Simulation summary

Within rev-vdW-DF2//r2SCAN+rVV10, the reaction O-[C6H11]* + MoO2Cl2 → O-MoOCl2(O[C6H11])* at a full inhibitor layer of 3-hexyne (bound by hexyne + H* → C6H11*; 2.8 per nm²), less one molecule per cell, on wurtzite-type CoO(0001) surface with a bridging OH coverage of 5.7 nm⁻² (model of the native oxide of Co) (lateral cell area: 1.40 nm²) (remark: not checked against measurements; an unconfirmed saddle; its electronic state is in doubt; this method nearly closes the oxide's gap) is found to have an ETS − E(separated reactants) of -0.10 eV and an activation barrier from the adsorbed state of 1.88 eV.
Within optB88-vdW//r2SCAN+rVV10, the reaction CoCp(CO)2 → Co(CO)2* + C5H5* (CoCp(CO)2 = dicarbonyl(cyclopentadienyl)cobalt) at a full inhibitor layer of acetylacetone (enol) (bound by Hacac → C5H7O2* + ½ H2; 2.7 per nm²) on Co(0001) (clean surface) (lateral cell area: 1.47 nm²) (remark: not checked against measurements; a higher saddle may lie on the way; an unconfirmed saddle; the inhibitors move aside, over an unknown barrier) is found to have an ETS − E(separated reactants) of 1.84 eV, an activation barrier from the adsorbed state of 2.50 eV and an increase in TS energy caused by the inhibitor, relative to the uninhibited surface, each at its best site of 3.91 eV.
The reaction O-[C8H11O2Si]* + HfCp(NMe2)3 → O-Hf(C5H5)(NMe2)2* + [C8H11O2Si]NMe2* (HfCp(NMe2)3 = (cyclopentadienyl)tris(dimethylamido)hafnium) at a full inhibitor layer of trimethoxy(phenyl)silane (bound by SiPh(OMe)3 + H* → SiC8H11O2* + CH4O; 2.5 per nm²), less one molecule per cell, on amorphous HfO2 with 6.7 OH per nm² (1.19 nm² cell) was studied in r2SCAN+rVV10 (remark: not checked against measurements; an unconfirmed saddle; one patch of a glass that a learned potential made; other bonds change too; the reference layer relaxed to a lower form), where its ETS − E(separated reactants) equals 1.00 eV and its activation barrier from the adsorbed state equals 2.10 eV.
Within optB88-vdW//r2SCAN+rVV10, the reaction Hf(NMe2)4 → Hf(NMe2)3* + NMe2* (Hf(NMe2)4 = tetrakis(dimethylamido)hafnium) at a full inhibitor layer of 1-octanethiol (bound by OctSH → C8H17S* + ½ H2; 5.7 per nm²) on bare Ru(0001) (1.57 nm² cell) (remark: not checked against measurements; from a constrained structure, not a true saddle) is found to have an ETS − E(separated reactants) of 9.87 eV, an activation barrier from the adsorbed state of 10.57 eV and an increase in TS energy caused by the inhibitor, relative to the uninhibited surface, each at its best site of 12.43 eV.
Within optB88-vdW//r2SCAN+rVV10, the reaction [C4H9S]* + MoOCl4 → Cl* + [C4H9S]MoOCl3* at a full inhibitor layer of butanethiol (bound by BuSH → C4H9S* + ½ H2; 6.1 per nm²) on bare W(110) (1.48 nm² cell) (remark: not checked against measurements; from a constrained structure, not a true saddle; the top may be a constrained point on the way into the layer) is found to have an ETS − E(separated reactants) of 1.33 eV.
The reaction O-H* + GaCl3 → O-GaCl2* + HCl at a full inhibitor layer of (dimethylamino)trimethylsilane (bound by SiMe3(NMe2) + H* → SiC3H9* + C2H7N; 2.8 per nm²) on OH-terminated amorphous SiO₂ (4.1 OH nm⁻²) (lateral cell area: 1.45 nm²) was studied in rev-vdW-DF2//r2SCAN+rVV10 (remark: not checked against measurements; includes a rearrangement of the surface; one patch of a glass that a learned potential made; the slab has a lower form), where its ETS − E(separated reactants) equals 0.44 eV, its activation barrier from the adsorbed state equals 0.98 eV, its increase in TS energy caused by the inhibitor, relative to the uninhibited surface, each at its best site equals 0.79 eV, its E(adsorbed products) − E(separated reactants) equals 0.32 eV and its overall energy change of reaction from isolated reactants to isolated products equals 0.11 eV.
The reaction Ru(EtCp)2 → C14H17Ru* + H* (by C-H scission; Ru(EtCp)2 = bis(ethylcyclopentadienyl)ruthenium) at a full inhibitor layer of butyltrihydroxysilane (bound by Si(nBu)(OH)3 → SiC4H11O3* + ½ H2; 5.4 per nm²) on Cu(111) (clean surface) (lateral cell area: 1.48 nm²) was studied in r2SCAN+rVV10 (remark: not checked against measurements; a surface atom is drawn up, over an unknown barrier; from a constrained structure, not a true saddle; the reference layer relaxed to a lower form), where its ETS − E(separated reactants) equals 3.56 eV, its activation barrier from the adsorbed state equals 4.10 eV and its increase in TS energy caused by the inhibitor, relative to the uninhibited surface, each at its best site equals 3.61 eV.
Within HSE06-D3(BJ)//r2SCAN+rVV10, the reaction O-H* + MoO2Cl2 → O-MoO2Cl* + HCl at a full inhibitor layer of pyridine (bound by pyridine → C5H4N* + H*; 2.0 per nm²) on amorphous MoO₃ with an OH density of 4.1 nm⁻², as a model of native Mo oxide (lateral cell area: 1.46 nm²) (remark: not checked against measurements; from a constrained structure, not a true saddle; one patch of a glass that a learned potential made) is found to have an ETS − E(separated reactants) of -0.80 eV and an increase in TS energy caused by the inhibitor, relative to the uninhibited surface, each at its best site of -1.06 eV.
The reaction [C6H6N]* + GaMe3 → Me* + [C6H6N]GaMe2 (GaMe3 = trimethylgallium) at a full inhibitor layer of aniline (bound by aniline → C6H6N* + ½ H2; 4.5 per nm²) on bare TiN(100) slab (lateral cell area: 1.78 nm²) was studied in r2SCAN+rVV10 (remark: not checked against measurements; a higher saddle may lie on the way; from a constrained structure, not a true saddle), where its ETS − E(separated reactants) equals 1.94 eV and its activation barrier from the adsorbed state equals 2.44 eV.
Within r2SCAN+rVV10, the reaction MoCl5 → MoCl4* + Cl* at a full inhibitor layer of butanethiol (bound by BuSH → C4H9S* + ½ H2; 5.0 per nm²) on Mo(110), with half a layer of O in threefold hollows (2×1) (1.82 nm² cell) (remark: not checked against measurements; from a constrained structure, not a true saddle) is found to have an ETS − E(separated reactants) of 0.88 eV.
The reaction O-H* + Ru(EtCp)2 → O-Ru(EtCp)* + EtCpH (Ru(EtCp)2 = bis(ethylcyclopentadienyl)ruthenium) at a full inhibitor layer of aniline (bound by aniline + OH* → C6H6N* + H2O; 4.3 per nm²) on OH-terminated amorphous InGaZnO₄ (6.9 OH nm⁻²) (lateral cell area: 1.16 nm²) was studied in optB88-vdW//r2SCAN+rVV10 (remark: not checked against measurements; a higher saddle may lie on the way; one patch of a glass that a learned potential made; the slab has a lower form), where its ETS − E(separated reactants) equals 2.81 eV, its activation barrier from the adsorbed state equals 3.82 eV and its increase in TS energy caused by the inhibitor, relative to the uninhibited surface, each at its best site equals 2.49 eV.
The reaction Ru(EtCp)(dmpd) → C14H19Ru* + H* (by C-H scission; Ru(EtCp)(dmpd) = (2,4-dimethylpentadienyl)(ethylcyclopentadienyl)ruthenium) on Pt(111) (clean surface) (lateral cell area: 1.07 nm²) was studied in optB88-vdW//r2SCAN+rVV10 (remark: r2SCAN+rVV10 missed its lab check on barriers; a higher saddle may lie on the way; crowded by its periodic images; its electronic state is in doubt), where its ETS − E(separated reactants) equals -1.68 eV.
The reaction N-H* + Hf(NMe2)4 → N-Hf(NMe2)3* + HNMe2 (Hf(NMe2)4 = tetrakis(dimethylamido)hafnium) at a full inhibitor layer of phenol (bound by phenol → C6H5O* + H*; 1.7 per nm²), less one molecule per cell, on amorphous Si₃N₄, surface groups: 4.3 NH₂/nm² + 4.3 NH/nm² (lateral cell area: 1.16 nm²) was studied in rev-vdW-DF2//r2SCAN+rVV10 (remark: not checked against measurements; its edge-sharing tetrahedra may be unusually reactive; one patch of a glass that a learned potential made; the slab has a lower form), where its ETS − E(separated reactants) equals -0.50 eV, its activation barrier from the adsorbed state equals 0.43 eV, its increase in TS energy caused by the inhibitor, relative to the uninhibited surface, each at its best site equals 0.13 eV, its E(adsorbed products) − E(separated reactants) equals -1.04 eV and its overall energy change of reaction from isolated reactants to isolated products equals -0.99 eV.
The reaction Ru(tmm)(CO)3 → Ru(tmm)(CO)2* + CO (Ru(tmm)(CO)3 = tricarbonyl(trimethylenemethane)ruthenium) at a full inhibitor layer of 3-hexyne (bound by hexyne → C6H10*; 0.6 per nm²) on non-crystalline RuO₂ skin on Ru(0001) carrying 3.8 OH groups per nm² (native oxide of ruthenium, modelled) (lateral cell area: 1.57 nm²) was studied in optB88-vdW//r2SCAN+rVV10 (remark: not checked against measurements; a spectator ligand has slipped on or left its metal; from a constrained structure, not a true saddle; its electronic state is in doubt; one patch of a glass that a learned potential made; the true top may be higher), where its ETS − E(separated reactants) equals 0.37 eV and its increase in TS energy caused by the inhibitor, relative to the uninhibited surface, each at its best site equals 0.07 eV.
The reaction MoCl5 → MoCl4* + Cl* at a full inhibitor layer of ethanol (bound by EtOH + OH* → C2H5O* + H2O; 3.4 per nm²) on native oxide of tungsten, modeled as amorphous WO₃ with 4.1 OH per nm² (lateral cell area: 1.46 nm²) was studied in rev-vdW-DF2//r2SCAN+rVV10 (remark: not checked against measurements; one patch of a glass that a learned potential made), where its ETS − E(separated reactants) equals -0.72 eV, its activation barrier from the adsorbed state equals 0.14 eV, its increase in TS energy caused by the inhibitor, relative to the uninhibited surface, each at its best site equals -0.17 eV and its E(adsorbed products) − E(separated reactants) equals -0.98 eV.
The reaction O-H* + MoO2Cl2 → O-MoO2Cl* + HCl at a full inhibitor layer of pinacolborane (bound by HBpin + H* → BC6H12O2* + H2; 2.7 per nm²) on amorphous Al2O3 with 7.2 OH per nm² (1.11 nm² cell) was studied in ωB97M-V//r2SCAN+rVV10 (remark: not checked against measurements; from a constrained structure, not a true saddle; one patch of a glass that a learned potential made; the slab has a lower form), where its ETS − E(separated reactants) equals 0.40 eV and its activation barrier from the adsorbed state equals 1.06 eV.
The reaction O-H* + Ru(EtCp)2 → O-Ru(EtCp)* + EtCpH (Ru(EtCp)2 = bis(ethylcyclopentadienyl)ruthenium) on rutile SnO₂(110) with 4.7 nm⁻² terminal OH and 4.7 nm⁻² bridging OH (lateral cell area: 1.29 nm²) was studied in optB88-vdW//r2SCAN+rVV10 (remark: r2SCAN+rVV10 missed its lab check on barriers; sensitive to the slab's thickness), where its ETS − E(separated reactants) equals 0.84 eV.